Calculated properties

Crystal & Space group & System & Theory & Remark & Result \\
\hline
gas-phase reaction AsF3 + H2O → AsF2(OH) + HF & - & - & transition-state theory on PBE0-D3(BJ) & not checked against measurements; the barrier from the reactants' complex may be much higher & log10(k$_{obs}$/s⁻¹) under pseudo-first-order conditions, 100 Pa co-reactant, 200 °C -4.9; log10(k$_{obs}$/s⁻¹) under pseudo-first-order conditions, 100 Pa co-reactant, 300 °C -3.5; log10(k$_{obs}$/s⁻¹) under pseudo-first-order conditions, 100 Pa co-reactant, 400 °C -2.6 \\
gas-phase DI channel e⁻ + SiH$_{2}$Cl → 2e⁻ + SiH$_{2}$⁺ + Cl & - & - & PBE0-D3(BJ)//ωB97X-D3(BJ) & not checked against measurements & 0 K thermochemical threshold energy 12.81 eV \\
the aqueous cleavage of the In-Sb bond of InCl2(H2O)-SbH2 (a cluster model of InSb) by water & - & 3 further explicit waters, in pure water, hydrolysis & ωB97M-V/C-PCM//B3LYP-D4 & this method missed its lab check; the change with temperature is unreliable; the metal has fewer neighbors than in many solids, so may react far more easily than its film; the metal may hold too few waters; ωB97M-V's barriers on metals are below measured ones & log10 of the reaction rate per bond in 1/s from the Eyring equation for pure water at 80 °C -8.5; log10 of the reaction rate per bond in 1/s from the Eyring equation for pure water at 160 °C -6.1 \\
gaseous IrCp(chd) & - & name: (1,3-cyclohexadiene)(cyclopentadienyl)iridium & ωB97X-D3(BJ) & - & zero point energy (ZPE) 5.770 eV \\
amorphous InGaZnO$_{4}$ with a surface OH concentration of 6.9 per nm² & - & reaction O-AlMeCl* + H2O → O-AlCl(OH)* + CH4 (co-reactant's ligand exchange; following O-H* + AlMe2Cl → O-AlMeCl* + CH4; the grafted Al is bonded to one O and one OH of the surface), 1.16 nm² simulation cell & r²SCAN+rVV10 & one patch of a glass that a learned potential made; other bonds change too & r(Al-O), bond formed, in the product geometry 1.79 angstrom; r(H-O), bond formed, in the product geometry 0.96 angstrom \\
4H-SiC & - & Co-on-Si substitution, 4H phase, 1×10²⁰ cm⁻³ defects on Si h sites, charge state +1, without free-carrier scattering & HSE06 (partly with r²SCAN force constants) + T-matrix and Boltzmann transport & the same calculation in r2SCAN missed its lab check on dopants that give free carriers; the defect's scattering is probably a little low; from a small supercell, whose images affect the defect strongly & κ$_{lat}$ perpendicular to c at 300 K 262 W/mK; c-axis lattice thermal conductivity κ$_{L}$ at 300 K 231 W/mK \\
the gas-phase ion-pair formation e⁻ + TaF(NH2) → Ta(NH2)⁺ + F⁻ + e⁻ & - & - & CCSD(T)//ωB97X-D3(BJ) & not checked against measurements; a ground state's spin is unsure & 0 K thermochemical threshold energy 10.18 eV \\
elementary step Al(CH$_{3}$)$_{3}$Cl* + TiCl$_{3}$* → Al(CH$_{3}$)$_{2}$Cl* + Ti(CH$_{3}$)Cl$_{3}$* on the Al-terminated (110) surface of γ-TiAl & - & - & rev-vdW-DF2 & this method missed its lab check; the saddle is only one stage's, and another may be higher; DFT didn't follow the whole path & activation energy relative to the separately adsorbed reactants 0.03 eV \\
the reaction CCHCHCHCC* → CHCHCHCC* + C* on Mo/N-terminated β-Mo2N(001) & - & - & r²SCAN+rVV10//rev-vdW-DF2 & the same calculation in rev-vdW-DF2 missed its lab check & forward activation barrier from the adsorbed reactant 0.82 eV \\
crystalline germanium (Fd-3m) with 6.8×10²⁰ cm⁻³ of indium impurities occupying 1.56% of the lattice sites & - & periodic charge-neutral doping, pristine r2SCAN lattice constants, SOC not included, using the L-valley conduction band edge & TASK on r²SCAN geometries & not checked against measurements & Fermi level depth below the valence band maximum (undoped host, rigid-band approximation, same hole concentration) 0.361 eV; rigid-band DOS at E$_{F}$ of the host at the same p-type carrier concentration 3.1e+21 per eV per cm³ \\
neutral Br atom interacting with a neutral Bi atom in vacuum & - & lowest-lying state found, central collision (b = 0), energy in the centre-of-mass frame & scalar-relativistic Hartree-Fock & not checked against measurements & minimum approach distance at an energy of 300 eV 0.974 angstrom; minimum approach distance at an energy of 1000 eV 0.721 angstrom; minimum approach distance at an energy of 3000 eV 0.523 angstrom \\
W & Im$\bar{3}$m & isolated 0.46 nm thick (111) slab, 5-monolayer film, J ∥ [10$\bar{1}$], 300 K & r2SCAN meta-GGA & not checked against measurements; very sensitive to the Fermi level & G$_{ball}$/W (ΔE$_{F}$ = -0.2 eV) 4.29 G₀/nm; G$_{ball}$/W (ΔE$_{F}$ = -0.1 eV) 3.44 G₀/nm; G$_{ball}$/W (ΔE$_{F}$ = +0.1 eV) 1.48 G₀/nm; G$_{ball}$/W (ΔE$_{F}$ = +0.2 eV) 2.10 G₀/nm \\
calcium and silicon co-doped zinc blende GaN, 4.17 at.% Ca and 4.17 at.% Si on the cation sublattice & - & zero stress, one Ga$_{44}$Ca$_{2}$Si$_{2}$N$_{48}$ special quasirandom structure (SQS) & r²SCAN+rVV10 & not checked against measurements & energy relative to the wurtzite phase 28.4 meV per formula unit \\
t-phase Hf$_{0.5}$Zr$_{0.5}$O$_{2}$ (P42/nmc) with 6.25% Gd (cation-site basis) and 1.56% compensating O vacancies (O-site basis) & - & zero stress, one Hf$_{15}$Zr$_{15}$Gd$_{2}$O$_{63}$ special quasirandom structure (SQS) & r²SCAN+rVV10 & the tetragonal cell is distorted, and is tetragonal only on average; the atoms moved further after the cell was relaxed, which leaves some stress & CN_eff(O) 3.4; mean bond length at O sites 2.151 angstrom \\
monoclinic (P21/c) Hf0.5Zr0.5O2 with Sr on 9.38% of the cation sites and compensating vacancies on 4.69% of the O sites & - & stress-free, one quasi-random Zr15Hf14Sr3O61 cell & r²SCAN+rVV10 & not checked against measurements & mean optical dielectric constant 4.58 \\
0.5 ML O(3-fold hollow)/Mo(110)-(2×1) & - & I atom (bonded to Si, and to Mo of the surface) of intact adsorbed SiH2I2, surface coverage 0.89 nm⁻² & r²SCAN on r²SCAN+rVV10 geometries & at best metastable, as a reacted form is lower & ground-state q$_{Bader}$(I) -0.46 e; Bader charge on I in the core-hole state, including the charge of the hole -0.01 e; Bader electron gain ΔN of the adsorbate in response to core ionization (overestimates the transferred charge) 0.65 \\
bare monoclinic WO3(001) & - & ordered monolayer of the carboxylic acid C12H24O3 (R-COOH → RCOO* + H*, R = 11-hydroxyundecyl, H* on a surface anion), 1.84 molecules per nm², 1 per cell & rev-vdW-DF2 & this kind of calculation missed its lab check; such changes were mostly too negative; protons moved, so the layer isn't quite the equation's product & ΔWF upon coating (vacuum-level offset, band bending not included) -1.26 eV \\
clean MgO(100) surface & - & surface Mg atom (bonded to 5 O, and to N of the adsorbate; 0.3 Å above the adsorbate-free surface's top heavy atom) beside the adsorbed product of the step SiMe3(NMe2) → SiMe3* + NMe2*, surface coverage 0.71 nm⁻² & r²SCAN on r²SCAN+rVV10 geometries & the product may have lower forms & ground-state q$_{Bader}$(Mg) 1.67 e; Bader charge on Mg in the core-hole state, including the charge of the hole 2.25 e \\
bare Ru(0001) & - & reaction [C5H6O2]H* + Ru(dmpd)2 → [C5H6O2]Ru(dmpd)* + Hdmpd (Ru(dmpd)2 = bis(2,4-dimethylpentadienyl)ruthenium) at a full inhibitor layer of acetylacetone (enol) (bound by Hacac → C5H7O2* + ½ H2; 2.5 per nm²), 1.57 nm² cell, gas at 10 Pa & transition-state theory on r²SCAN+rVV10 & not checked against measurements; with estimated vibrations & log10(A / s⁻¹) for the reaction from the adsorbed state at 250 °C 12.3; log10(k/s⁻¹) from the adsorbed state at 250 °C -6.2 \\
hydroxylated monoclinic HfO$_{2}$ ($\bar{1}$11) facet with 2.3 terminal OH and 2.3 μ-OH groups per nm² & - & surface Hf atom (bonded to 6 O, and to O of the adsorbate; 1.8 Å below the adsorbate-free surface's top heavy atom) beside the adsorbed product of the step (O)2Hf(NEtMe)2* + H2O → (O)2Hf(NEtMe)(OH)* + HNEtMe (earlier: Hf(NEtMe)4 binds at O-H and loses NEtMe as HNEtMe, then the grafted group loses NEtMe as HNEtMe to another O-H), surface coverage 0.76 nm⁻² & PBEsol ΔSCF on r²SCAN+rVV10 geometries & its lab check passed, but had no case like this; the product may have lower forms; less sure for a transition metal in a compound & Hf 4f7/2 binding energy shift relative to the substrate peak 0.07 eV \\
Ni$_{2}$Si & Pnma & interstitial F & PBEsol + defect scattering theory & not checked against measurements & direction-averaged residual resistivity per atomic percent in the dilute limit 23.3 μΩ cm per at.% \\
Ir & Fm$\bar{3}$m & isolated 2.32 nm thick (110) slab, number of atomic layers N = 17 & r2SCAN meta-GGA & not checked against measurements & E − E$_{bulk}$ per atom at 0 K 0.241 eV atom⁻¹; surface excess energy based on nominal area at 0 K 3.12 J m-2 \\
polar o-Hf$_{0.5}$Zr$_{0.5}$O$_{2}$ with 6.25% of the cations replaced by Mg and 3.12% of the O sites left vacant as compensation & - & Hf$_{15}$Zr$_{15}$Mg$_{2}$O$_{62}$ SQS (one configuration), (111) film, in-plane strain +2% biaxial, single domain, long axis labelled 1, polarization axis labelled 3 with its sense taken from the fluorite parent & DFT-LDA & not checked against measurements & effective thin-film piezoelectric coefficient d$_{33}$,f (substrate-clamped, along the surface normal) 4.48 pm/V \\
NbRh3 & Pm-3m & - & r²SCAN with spin–orbit coupling & not checked against measurements & product of bulk resistivity and electron mean free path, ρ₀λ, for constant mean free path 9.53 ×10⁻¹⁶ Ω m² \\